First-principles data

Task: estimate the N12 result for the (110) face of Ti₃CN₂ (Cmcm) (8.0 Å thick film).
Answer: density of states within about 0.2 eV of the Fermi level 0.311 states/eV per atom

Task: estimate the PET-OMat-S (machine-learned potential) result for the (100) face of Rb₂AgNbS₄ (Fddd) (4.4 Å thick film).
Answer: surface energy 0.81 J/m2

Task: estimate the PET-MAD-S 1.6 (machine-learned potential) result for a neutral Pb vacancy (site 1 of 2) in Pb4SnTe5 (Immm) (30-atom cell, from the pure elements).
Answer: formation energy 0.98 eV

Task: estimate the DFT (LDA) result for a nanosheet of InBi₂Te₄ (R-3m) (layer count 2).
Answer: work function 4.90 eV

Task: estimate the DFT-HSE06 result for a Hf-for-Ca substitution in CaLaN₄ (C2) (sublattice concentration 1/4).
Answer: density of states within about 0.4 eV of the Fermi level 0.377 states/eV per atom

Task: estimate the DFT-PBEsol result for ScAgZnAl (F-43m).
Answer: lowest optical phonon at the zone centre (negative if imaginary) 121.0 cm⁻¹

Task: estimate the PET-OMat-S (machine-learned potential) result for a Lu-for-La substitution in La₂Fe₂Al₂C (C2/m) (sublattice concentration 1/8).
Answer: substitution energy 0.01 eV

Task: estimate the HISS result for AcScTeO₆ (P312).
Answer: electron effective mass 0.51 m_e

Task: estimate the DFT-HSE06 result for the (001) face of Au₂Cu₃ (Immm) (14.6 Å thick film) (remark: doubtful: it includes the strain energy of another functional's geometry).
Answer: surface energy 0.92 J/m2
Experiment gives Cu0.6Au0.4 (alloy) a mean surface energy of 0.93 J/m² (1123 K).

Q: What does MACE-MPA-0 (machine-learned potential) give for Ta₂MnFe (P4/mmm)?
A: The formation energy is -0.24 eV/atom.

Q: What does MACE-MPA-0 (machine-learned potential) give for Mg₄NiRhCo₂Sb₄ (I222)?
A: The volume is 18.8 Å³/atom.

Task: estimate the DFT-r2SCAN result for the (100) face of Pd₄Au₄Ag (I4/mmm) (12.7 Å thick film).
Answer: work function 5.00 eV